Simulation summary

Compound & System & Functional & Remark & Quadrupole interaction constant C_Q of the ⁷¹Ga nucleus [MHz] \\
\hline
InGaZnO4 quenched into the amorphous state at 3 K ps⁻¹ & Ga atom (bonded to 4 O; 3.10 Å from the defect) at an O vacancy (charge 0; the missing O was bonded to 1 In, 1 Ga and 1 Zn; nearest metals In at 1.7 Å, Zn at 2.0 Å, Ga at 2.1 Å, Zn at 2.8 Å and Ga at 3.1 Å) & HSE06 on r2SCAN geometries & such values missed their lab check; a learned potential made the glass; it may ionize in a larger cell & 33.1 \\